{"formula": "a-Si3N4 with an areal density of 4.3 per nm² for NH2 and 4.3 per nm² for NH", "case": "reaction N-H* + Ru(EtCp)2 → N-Ru(EtCp)* + EtCpH (Ru(EtCp)2 = bis(ethylcyclopentadienyl)ruthenium) at a full inhibitor layer of 2,2,6,6-tetramethyl-3,5-heptanedione (enol) (bound by Hthd + NH2* → C11H19O2* + NH3; 1.7 per nm²), 1.16 nm² cell, gas at 10 Pa", "xc": "transition-state theory on r2SCAN+rVV10", "remark": "not checked against measurements; from a constrained structure, not a true saddle; its edge-sharing tetrahedra may be unusually reactive; one patch of a glass that a learned potential made; the slab has a lower form; with estimated vibrations", "Arrhenius activation energy of the surface reaction starting from the adsorbed state at 250 °C [eV]": 8.18, "log10 of the pre-exponential factor for the reaction from the adsorbed state in s⁻¹ at 250 °C": 12.9, "log10[k(250 °C)/s⁻¹] for the adsorbed precursor state reacting": -65.9, "decadic logarithm of the reaction probability per incident molecule at 250 °C": -77.7}
{"formula": "transition state of the gas-phase reaction Hf(CH3)2Cp2 + SiF(OSiH3)3 → Hf(CH3)Cp2F + Si(CH3)(OSiH3)3", "case": "singlet path; second reactant: a molecular model of a fluoride; surface modeled: silica", "xc": "ωB97X-D3(BJ)", "bond-forming Si···C distance [Å]": 2.46, "BO_Mayer(Si–C) of the forming bond": 0.35}
{"formula": "a-Al2O3 (7.2 OH/nm²)", "case": "MoOF4 adsorbed on a full inhibitor layer of aniline (bound by aniline + OH* → C6H6N* + H2O; 4.5 per nm²), less one molecule per cell,, 1.11 nm² cell", "xc": "transition-state theory on optB88-vdW//r2SCAN+rVV10", "remark": "not checked against measurements; one patch of a glass that a learned potential made; the adsorbed precursor has a lower state, perhaps behind a barrier; the slab has a lower form; with estimated vibrations", "Arrhenius E_des for intact molecular desorption at 400 °C [eV]": 1.13, "log10 of the rate coefficient for molecular desorption in s⁻¹ at 250 °C": 7.1, "log10 of the rate coefficient for molecular desorption in s⁻¹ at 400 °C": 9.6, "log10 of the rate coefficient for molecular desorption in s⁻¹ at 550 °C": 11.1}
{"formula": "O-site F dopant in amorphous InGaZnO (In/Ga/Zn = 1/1/2)", "case": "at an O site originally bonded to Zn at 1.97 Å, In at 2.12 Å, In at 2.17 Å, In at 2.30 Å, Fermi level at the conduction band minimum, against ½F2 and ½O2", "xc": "HSE06", "remark": "a learned potential made the glass; not checked against measurements; one site in one model", "formation energy of the defect in the +1 charge state [eV]": -0.50}
{"formula": "cyclo[CCCCH(O)CH](ads) → CCHCH(O)CC(ads) on Ru(10-15)", "xc": "rev-vdW-DF2", "remark": "not checked against measurements", "ΔE_rxn (species adsorbed separately) [eV]": -0.70}
{"formula": "asymmetric 61.9° grain boundary (1 -5 5)/(-7 -1 1) (Σ17) in L12 Al3Lu", "xc": "LAK + Landauer transport", "remark": "the same calculation in r2SCAN missed its lab check on pure metals' clean boundaries; may depend on the cell's size", "resistance–area product (RA) [fΩ m²]": 1.78, "average electron reflection coefficient, incident from the (1 -5 5) grain [%]": 49.9, "average electron reflection coefficient, incident from the (-7 -1 1) grain [%]": 50.4, "area-normalized Landauer conductance [×10¹⁵ S/m²]": 0.2818}
{"formula": "Cu/Cu(111), single adatom at a B-type step with alternating Cu and Mn edge atoms", "xc": "r2SCAN+rVV10", "remark": "this method missed its lab check on barriers; the added element's arrangement is assumed", "upper-terrace surface diffusion activation energy, hop mechanism [eV]": 0.079, "activation energy for adatom hopping along the foot of the step [eV]": 0.555, "step-down diffusion barrier via the hopping mechanism, relative to the upper-edge site [eV]": 0.670, "additional step-edge barrier for hopping down, taken as descent saddle energy minus terrace saddle energy [eV]": 0.474, "step-edge exchange barrier for downward transport, referenced to the adatom at the upper edge [eV]": 0.121, "Schwoebel barrier for exchange at the step edge (descent saddle less terrace saddle) [eV]": -0.075}
{"formula": "Pb2ZrTiO6", "sg": "#160", "case": "Cu in an interstitial position (Cu_i)", "xc": "DD-RSH-CAM", "remark": "a lower state may be missing; less sure for a partly filled d or f shell; this method missed its lab check", "(+2/+1) thermodynamic transition level above the valence band edge [eV]": 2.97, "(+2/+1) thermodynamic transition level below the conduction band edge [eV]": 1.42}
{"formula": "reaction 2 AlH3(N(CH3)3)(g) + MoO2Cl2(g) → Mo(s) + 2 AlCl(g) + N(CH3)3(g) + HCN(g) + 2 CO(g) + 7 H2(g)", "xc": "ωB97M-V with measured sublimation enthalpies", "remark": "this method missed its lab check", "enthalpy change of the reaction at 298 K [eV]": 4.41}
{"formula": "polar orthorhombic (Pca21) ZrO2 with Ga on 3.12% of the cation sites and Nb on 3.12% of the cation sites", "case": "stress-free, one quasi-random Zr30GaNbO64 cell, single domain, axis 1 the long one and 3 along the polarization as counted from fluorite", "xc": "HSE06", "remark": "not checked against measurements", "elastic tensor component C44 [GPa]": 84, "elastic tensor component C55 [GPa]": 74, "elastic tensor component C66 [GPa]": 113}
{"formula": "amorphous indium zinc oxide with an atomic In:Zn ratio of 5:1", "case": "O atom (bonded to 3 In; 1.34 Å from the defect) at interstitial H (charge -1; as a hydroxyl; nearest metals In at 2.7 Å, In at 2.8 Å, In at 2.8 Å, In at 2.8 Å and In at 2.9 Å)", "xc": "HSE06 on r2SCAN geometries", "remark": "such values missed their lab check; a learned potential made the glass; metals trap two of the electrons, and in HSE06 such forms are almost never as stable as charge +1; includes a lasting rearrangement of the glass; the sign means little, as η is near 1", "C_Q (e²qQ/h) of ¹⁷O [MHz]": 1.41}
{"formula": "khatyrkite (CuAl2)", "case": "Sc dopant on an Al site (ScAl)", "xc": "r2SCAN", "remark": "not checked against measurements", "lowest eigenvalue of the elastic dipole tensor (positive for lattice expansion) [eV]": 0.6, "median of the three elastic dipole tensor eigenvalues (positive when the crystal tends to expand) [eV]": 5.0, "elastic dipole tensor, max. principal value (> 0 for expansion) [eV]": 9.7}
{"formula": "Al3Sc", "sg": "Pm-3m", "case": "Cu on Sc's site", "xc": "r2SCAN", "QTAIM atomic charge q(Cu) [e]": -0.92, "Cu magnetic moment [Bohr magnetons]": 0.0, "defect relaxation volume [Å3]": -4.5, "nearest Cu–Al separation [Å]": 2.57}
{"formula": "gaseous HfF4(PMe3)", "xc": "PBE0-D3(BJ)", "magnitude of the dipole moment [D]": 6.45, "E(HOMO) [eV]": -7.85, "computed HOMO–LUMO gap [eV]": 7.33, "ZPVE [kJ mol⁻¹]": 320.5, "absolute entropy at 298 K (standard state) [J/(mol K)]": 500, "harmonic frequency of the strongest IR band [cm⁻¹]": 616}
{"formula": "intermediate in the aqueous oxidation of the Ge-Si bond of GeH2(OH)-SiH3 (a cluster model of SiGe) by H2O2", "case": "3 further explicit waters, etchant at 1 mol/L, multistep oxidation; at this point: with the bond whole", "xc": "ωB97M-V/SMD//B3LYP-D4", "Ge–Si(leaving group) Wiberg bond index": 0.46, "partial charge on the central Ge from IAO population analysis [e]": 0.27, "IAO charge on the leaving Si [e]": 0.82}
{"formula": "aq. reaction producing CH3COOH + GeF2(OH)(SiH3) from CH3C(O)OOH + GeHF2(SiH3)", "case": "undissociated molecules at 1 mol/L in pure water, no explicit solvent", "xc": "PBE0-D3(BJ)/SMD//B3LYP-D4", "remark": "checked against only a few measurements", "Gibbs free energy change for the reaction at 25 °C [kJ mol⁻¹]": -378.0}